Calculated properties

HSE12s predicts that hcp Au (space group P6$_3$/mmc, #194) (remark: doubtful: it includes the strain energy of another functional's geometry) has an E − E$_{fcc}$ of 12.76 meV atom⁻¹.